We ran r2SCAN+rVV10 on the (1 1 1) In1 Se1 Y2 surface [Cmcm] and found that its work function is 3.53 eV.